Simulation summary

| crystal | symmetry | experimental value | theory | result |
|---|---|---|---|---|
| Ag2ZnSiSe4 | I-4, tetragonal | - | Boltzmann equation in r²SCAN | fraction of the phonon thermal conductivity carried by interband tunneling at 300 K (r2SCAN BTE) 23.92 %; max/min LTC anisotropy at 300 K (DFT-r2SCAN + BTE) 1.34; smallest principal value of the lattice thermal conductivity tensor at 300 K from the Boltzmann transport equation with r²SCAN 0.45 W m-1 K-1; average phonon broadening relative to mode frequency at 300 K from the BTE with the r2SCAN functional 5.31 %; directionally averaged lattice thermal conductivity κ_L at 300 K from the r2SCAN phonon BTE 0.55 W m-1 K-1; r²SCAN κ_l,avg at T = 300 K and grain size d = 20 nm 0.426 W m-1 K-1 |
| ZnScGaO4 | R3m, rhombohedral | - | Boltzmann equation in r²SCAN | fraction of the phonon thermal conductivity carried by interband tunneling at 300 K (r2SCAN BTE) 1.84 %; max/min LTC anisotropy at 300 K (DFT-r2SCAN + BTE) 1.71; minimum over directions of the r2SCAN lattice thermal conductivity (LTC) at 300 K 9.90 W m-1 K-1; average phonon broadening relative to mode frequency at 300 K from the BTE with the r2SCAN functional 1.94 %; directionally averaged lattice thermal conductivity κ_L at 300 K from the r2SCAN phonon BTE 14.60 W m-1 K-1 |
| SrNb2O6 | P21/c | - | Boltzmann equation in r²SCAN | fraction of the phonon thermal conductivity carried by interband tunneling at 300 K (r2SCAN BTE) 14.49 %; max/min LTC anisotropy at 300 K (DFT-r2SCAN + BTE) 1.43; smallest principal value of the lattice thermal conductivity tensor at 300 K from the Boltzmann transport equation with r²SCAN 3.56 W m-1 K-1; average phonon broadening relative to mode frequency at 300 K from the BTE with the r2SCAN functional 2.22 %; average lattice thermal conductivity at 300 K (r2SCAN) 4.08 W m-1 K-1 |
| behierite (TaBO4) | - | - | Boltzmann equation in r²SCAN | fraction of the phonon thermal conductivity carried by interband tunneling at 300 K (r2SCAN BTE) 1.00 %; max/min LTC anisotropy at 300 K (DFT-r2SCAN + BTE) 1.20; smallest principal value of the lattice thermal conductivity tensor at 300 K from the Boltzmann transport equation with r²SCAN 43.13 W m-1 K-1; average phonon broadening relative to mode frequency at 300 K from the BTE with the r2SCAN functional 0.65 % |
| K3SbSe4 | R3c, rhombohedral | - | Boltzmann equation in r²SCAN+rVV10 | fraction of the phonon thermal conductivity carried by interband tunneling at 300 K (r2SCAN BTE) 47.98 %; max/min LTC anisotropy at 300 K (DFT-r2SCAN + BTE) 1.10; smallest principal value of the lattice thermal conductivity tensor at 300 K from the Boltzmann transport equation with r²SCAN 0.32 W m-1 K-1; average phonon broadening relative to mode frequency at 300 K from the BTE with the r2SCAN functional 6.55 %; r²SCAN+rVV10 κ_l,avg at T = 300 K 0.30 W m-1 K-1 |
| AgMg2GaTe4 | I-42m | - | Boltzmann equation in r²SCAN | fraction of the phonon thermal conductivity carried by interband tunneling at 300 K (r2SCAN BTE) 2.72 %; max/min LTC anisotropy at 300 K (DFT-r2SCAN + BTE) 1.01; smallest principal value of the lattice thermal conductivity tensor at 300 K from the Boltzmann transport equation with r²SCAN 2.70 W m-1 K-1; mean phonon Γ/ω (r2SCAN, 300 K) 1.5 %; directionally averaged lattice thermal conductivity κ_L at 300 K from the r2SCAN phonon BTE 2.71 W m-1 K-1 |
| Cu2ZnSiTe2Se2 | C2, monoclinic | - | Boltzmann equation in r²SCAN | fraction of the phonon thermal conductivity carried by interband tunneling at 300 K (r2SCAN BTE) 1.43 %; max/min LTC anisotropy at 300 K (DFT-r2SCAN + BTE) 1.17; smallest principal value of the lattice thermal conductivity tensor at 300 K from the Boltzmann transport equation with r²SCAN 5.19 W m-1 K-1; average phonon broadening relative to mode frequency at 300 K from the BTE with the r2SCAN functional 1.67 %; directionally averaged lattice thermal conductivity κ_L at 300 K from the r2SCAN phonon BTE 5.75 W m-1 K-1 |
| Y2PtSe | Cmcm | - | Boltzmann equation in r²SCAN | fraction of the phonon thermal conductivity carried by interband tunneling at 300 K (r2SCAN BTE) 3.68 %; mean phonon Γ/ω (r2SCAN, 300 K) 1.2 % |
| half-Heusler TaRuSb | - | - | Boltzmann equation in r²SCAN | fraction of the phonon thermal conductivity carried by interband tunneling at 300 K (r2SCAN BTE) 0.29 %; max/min LTC anisotropy at 300 K (DFT-r2SCAN + BTE) 1.00; smallest principal value of the lattice thermal conductivity tensor at 300 K from the Boltzmann transport equation with r²SCAN 22.42 W m-1 K-1; average phonon broadening relative to mode frequency at 300 K from the BTE with the r2SCAN functional 0.49 %; directionally averaged lattice thermal conductivity κ_L at 300 K from the r2SCAN phonon BTE 22.42 W m-1 K-1 |
| SrBiSe2F | P4/nmm, tetragonal | - | Boltzmann equation in r²SCAN+rVV10 | fraction of the phonon thermal conductivity carried by interband tunneling at 300 K (r2SCAN BTE) 11.92 %; average phonon broadening relative to mode frequency at 300 K from the BTE with the r2SCAN functional 4.71 %; directionally averaged lattice thermal conductivity κ_L at 300 K from the r2SCAN phonon BTE 1.86 W m-1 K-1 |
| LiNbO3-type LiTaO3 | - | thermal conductivity = 4.2 W/(m K) (single crystal) | Boltzmann equation in r²SCAN | fraction of the phonon thermal conductivity carried by interband tunneling at 300 K (r2SCAN BTE) 6.28 %; max/min LTC anisotropy at 300 K (DFT-r2SCAN + BTE) 1.40; smallest principal value of the lattice thermal conductivity tensor at 300 K from the Boltzmann transport equation with r²SCAN 5.92 W m-1 K-1; average phonon broadening relative to mode frequency at 300 K from the BTE with the r2SCAN functional 2.59 %; average lattice thermal conductivity at 300 K (r2SCAN) 6.71 W m-1 K-1 |
| MgAl2GeN4 | I-42m | - | Boltzmann equation in r²SCAN | fraction of the phonon thermal conductivity carried by interband tunneling at 300 K (r2SCAN BTE) 0.18 %; max/min LTC anisotropy at 300 K (DFT-r2SCAN + BTE) 1.04; smallest principal value of the lattice thermal conductivity tensor at 300 K from the Boltzmann transport equation with r²SCAN 90.02 W m-1 K-1; average phonon broadening relative to mode frequency at 300 K from the BTE with the r2SCAN functional 0.25 %; directionally averaged lattice thermal conductivity κ_L at 300 K from the r2SCAN phonon BTE 92.40 W m-1 K-1 |